First-principles data

crystal  symmetry  system  method  remark  result
perovskite BaTiO3 supercell of 8 formula units with 1 Ti replaced by Zn and 1 O removed  -  energetically most favorable arrangement found, stress-free monoclinic cell (Cm)  r2SCAN+rVV10  not checked against measurements  oxygen character of the valence-band-edge states 0.79; zinc character of the valence-band-edge states 0.15; titanium character of the valence-band-edge states 0.06; Ti character of the CBM 0.92; O character of the CBM 0.07
shorted MIM capacitor with Ir(110) electrodes and a tetragonal (P42/nmc) ZrO2(100) dielectric  -  8 cation planes thick, polar-phase lattice imposed, pseudocubic Miller indices, fourfold axis in the interface plane along the polar phase's long axis, fcc iridium strained to the film, atomically sharp single-domain model  RPBE on r2SCAN+rVV10 geometries  the same calculation in HSE06 missed its lab check  (φn,top + φn,bottom)/2 1.64 eV; hole injection barrier averaged over the top and bottom electrodes 2.49 eV
W  #223  one helium atom captured by a single vacancy, lowest in energy of the symmetry-distinct W sites, He–W coordination number 14  r2SCAN  -  ħω_min of the three He normal modes (frozen host) 34 meV; He vibrational energy ħω (middle of three modes, frozen host lattice) 64 meV; highest He vibrational frequency ħω in the rigid-lattice approximation 64 meV
subsurface O_i in ZrSi2(021) (Si termination)  -  axes c < a < b, the most weakly bound atom of an adsorbed layer of 4.9 O atoms/nm² (3 per cell), with the others left on the surface, most stable site 2.58 to 5.16 Å deep  r2SCAN+rVV10 on rescaled rev-vdW-DF2 geometries  the same calculation in rev-vdW-DF2 missed its lab check on pure metals  energy relative to adsorbed O 1.79 eV
the reaction Si3H8* → SiH3SiH2* + SiH3* on Si-terminated CoSi2(111) precovered with 5.4 Co per nm²  -  1.12 nm² cell  optB88-vdW//rev-vdW-DF2  the same calculation in rev-vdW-DF2 missed its lab check on clean surfaces' barriers; a pose with a barely broken bond is lower; an adsorbed state may be short-lived; it may split as it lands; the program warned about an electronic state; the path may rise further; only an estimate, as no saddle converged  intrinsic activation energy of the surface step, from the adsorbed reactant 0.39 eV
Ta(110) with 0.8 Cl per nm² on its terrace  -  etch step *TaO + *Cl → TaOCl(g) (the Ta is an adatom, and takes Cl from the terrace), 1.23 nm² cell  rev-vdW-DF2//r2SCAN+rVV10  not checked against measurements; its electronic state is in doubt; the open-shell product is less sure  largest cumulative energy rise from any state to a later one on the reaction and desorption pathway 5.91 eV
bixbyite In2O3  Ia-3  Mo on In's site next to interstitial O, charge 0, spin 1/2, on the In site with 6 O at a mean 2.19 Å, about C1 symmetry, nucleus: In with 6 O at 2.12 to 2.22 Å, 3.32 Å from the atom with the most spin  DD-PBE0 on HSE06 geometries  -  Voronoi atomic spin population ρ 0.004 electrons
(101) surface of α-cristobalite SiO2 with 4.9 Q³ silanols/nm²  -  band of the bend of OH bonded to Si (mixed with the rock of CH3 bonded to C; antisymmetric N-C stretch of CH2 bonded to C and N; the higher in wavenumber of 2 such; one mode per cell) at the reacting site after the step O-SiMe3* + SiH2(NEt2)2 → O-SiH2(NEt2)* + SiMe3(NEt2) (earlier: SiMe3(NMe2) binds at O-H and loses NMe2 as HNMe2), cell area 1.6 nm²  r2SCAN+rVV10  not checked against measurements; the product may have lower forms  IR intensity per cell with the field normal to the surface 0.0 km/mol
fluorinated (-111) surface of monoclinic HfO2 with 18.3 F atoms per nm²  -  surface F atom (bonded to Hf, and to Zr of the adsorbate; level with the adsorbate-free surface's top heavy atom) beside intact adsorbed ZrCp(NMe2)3, adsorption density 0.76 nm⁻²  r2SCAN on r2SCAN+rVV10 geometries  the surface is metastable, as it has a lower form; partly dissociated, with a bond stretched by over 18%; a bond of the surface opens  ground-state q_Bader(F) -0.74 e; final-state Bader charge of F, including the core-hole charge -0.02 e
gas-phase ion-pair formation e⁻ + Ti(NH2)3(NMe2) → Ti(NH2)2(NMe2)⁺ + NH2⁻ + e⁻  -  -  CCSD(T)//ωB97X-D3(BJ)  not checked against measurements  thermodynamic threshold (T = 0 K) 9.15 eV
amorphous Ga-Zn-O with Ga:Zn = 1:2  -  Zn atom (bonded to 3 O; to 4 O without the defect; 2.59 Å from the defect) at an O vacancy holding one H (charge +1; as H on metal; the missing O was bonded to 1 Ga and 3 Zn; nearest metals Ga at 1.7 Å, Zn at 2.2 Å, Zn at 2.3 Å, Zn at 2.6 Å and Zn at 3.4 Å)  HSE06 on r2SCAN geometries  such values missed their lab check; a learned potential made the glass  ⁶⁷Zn NMR quadrupolar coupling parameter C_Q 50.2 MHz
non-crystalline Si3N4 with areal densities of 4.3 fluorine atoms/nm² and 4.3 NH groups/nm²  -  etch step F2(g) → F (on a further H) + F (on a further Si), with the surface's N-Si and Si-N and N-H and Si-N parted, which frees HF, with the surface's N-Si, N-Si and N-N formed (the first reaction of F2 near the Si-N back bond (to *NH) of (*N)2(*NH)SiF), at a site with one Si that starts bonded to F at 1.59, N at 1.69, N at 1.80 and N at 1.84 Å, 1.16 nm² cell  RPBE//r2SCAN+rVV10  not checked against measurements; its edge-sharing tetrahedra may be unusually reactive; one patch of a glass that a learned potential made; one site of one small amorphous model; other bonds change too; the surface is metastable, as it has a lower form  relative energy of the product (separated reactants = 0) -3.48 eV
wurtzite GaN  P63mc  As on N's site next to Mn on Ga's site, charge -1, spin 5/2, about C3v symmetry, nucleus: N with 4 Ga at 1.96 to 1.99 Å, 2.68 Å from the atom with the most spin  HSE06  -  p-projected spin magnetization within the atom's PAW sphere 0.022 electrons
Ge(OH)3-SiH3 + NH4⁺/F⁻ (aqueous Ge–Si cleavage, SiGe cluster model)  -  associative mechanism, 3 additional explicit waters, preformed etchant complex at 1 mol/L  PBE0-D3(BJ)/SMD//B3LYP-D4  this method missed its lab check; ωB97M-V's barriers for Ge and SiGe are far above those from measured etch rates  maximum Gibbs energy rise from the reactants or any minimum to a later transition state at 25 °C 147.3 kJ/mol; log₁₀(k_TST/s⁻¹) per bond (25 °C, [preassociated etchant] = 1 M) -13.0
Cl/Si(111), coverage 7.8 Cl nm⁻², adsorbed on the clean 2×2 adatom/rest-atom reconstruction  -  1.53 nm² surface cell  r2SCAN+rVV10  a rebuilt layer, which a real surface needn't reach  mean net atomic charge (Bader) of added Cl with 1 Si neighbors -0.76 e; mean Cl-Si bond length for added Cl bonded to 1 Si 2.061 angstrom
reaction Rh(MeCp)(chd)* → Rh(cyclo[C(CH2)CHCHCHCH])(chd)* + H* on Rh(111) precovered with 10.2 H per nm²  -  1.57 nm² cell, chd: 1,3-cyclohexadiene  rev-vdW-DF2  this method missed its lab check on clean surfaces' barriers; any barrier to entering the layer is left out  apparent activation energy relative to the gas-phase reactant -0.79 eV
amorphous In-Ga-O with In:Ga = 1:5  -  Ga atom (with a share of the trapped electrons; neighbours O at 1.85, 1.89 and 1.91 Å; nearest metal Ga at 2.39 Å; 1.63 Å from the defect) at an O vacancy holding one H (charge -1; as H on metal; the missing O was bonded to 1 In and 2 Ga; nearest metals Ga at 1.4 Å, Ga at 1.6 Å, In at 2.4 Å, Ga at 2.9 Å and Ga at 3.4 Å)  r2SCAN  a learned potential made the glass; metals trap two of the electrons, and in HSE06 such forms are almost never as stable as charge +1  change in s-orbital occupation in the atomic sphere relative to the same atom in the defect-free structure 0.12
MgO  #225  F(O)-B(Mg), charge +1, spin 1/2, about Cs symmetry, nucleus: O with 6 Mg at 2.10 to 2.12 Å, 3.0 Å from the atom with the most spin  PBEsol on HSE06 geometries  -  isotropic hyperfine parameter a for ¹⁷O -14.8 MHz; anisotropic part b of the ¹⁷O hyperfine interaction (A∥ = a_iso + 2b) -0.40 MHz; oxygen-17 quadrupole coupling constant (QCC) 0.34 MHz; Voronoi atomic spin population ρ 0.004 electrons
fluorinated anatase TiO2(001), with 4.7 terminal F per nm²  -  recoil ejection of O from the surface, O atom 1.90 Å below the topmost atom, with 3 O-Ti bonds to the surface, recoil along the outward surface normal, 1.28 nm² cell, 0 K  r2SCAN molecular dynamics  not checked against measurements; from the kinematics of one elastic head-on hit from behind, so not a sputtering threshold  min. He ion impact energy for threshold recoil 20.7 eV; min. Ne ion impact energy for threshold recoil 13.4 eV; min. Ar ion impact energy for threshold recoil 16.2 eV; min. Kr ion impact energy for threshold recoil 24.6 eV; min. Xe ion impact energy for threshold recoil 34.2 eV; critical electron-beam energy for recoil ejection 88.9 keV
Mo  #229  S-F pair (S on the Mo site, F displaced off-centre within a vacant Mo site), 108-site supercell, pair separation 2.67 Å, lattice-site separation 2.73 Å, no common host neighbors, F coordinated by 4 Mo  r2SCAN  -  minimum S-Mo distance 2.43 angstrom; offset Δr(S) from the lattice site 0.36 angstrom
zinc-blende ZnS  F-43m  W on Zn's site, with the pure elements as reservoirs  HSE06  a hybrid suits this metal reservoir poorly; not checked against measurements  defect formation energy E^f for a mid-gap Fermi level 4.13 eV; energetically most favorable charge state, Fermi level halfway between VBM and CBM 1 e; E_f(q = +2, EF = E_VBM) 0.93 eV; E_f(q = +1, EF = E_VBM) 2.45 eV; E_f(q = 0, EF = E_VBM) 4.85 eV; E_f(q = -1, EF = E_VBM) 8.11 eV
(CH3)2NNH2 on Ru(0001) with 2.9 preadsorbed PF3 per nm²  -  surface cell area 1.02 nm²  RPBE//rev-vdW-DF2  the same calculation in rev-vdW-DF2 missed its lab check on clean surfaces  adsorbate binding energy (negative = attractive) -0.58 eV; ΔΔE_ads vs. clean surface (positive = weaker binding) -0.09 eV
Ni3Si  #221  vanadium diffusing by the vacancy mechanism, at a Ni lattice site with a paired Ni vacancy, rich limits bounded by the pure elements or by spontaneously forming vacancies, no competing compounds included  PBEsol on r2SCAN geometries  the same calculation in r2SCAN missed its lab check; an upper bound; diffusion in real samples may be far faster  activation energy for diffusion including vacancy formation in the nickel-rich limit 2.66 eV; activation energy for diffusion including vacancy formation in the silicon-rich limit 1.96 eV
amorphous In-Ga oxide (In:Ga = 1:1)  -  O atom (bonded to 2 In and 1 Ga at 1.87 to 2.19 Å), defect-free, quenched sample 7  LAK on r2SCAN geometries  such values missed their lab check; a learned potential made the glass  NQCC C_Q for ¹⁷O 4.43 MHz